[TM] ordered Ga0.25Al0.75N (R-3m, #166), biaxial ε∥ = -1%, (0001) plane: volume per atom = 8.4 Å^3/atom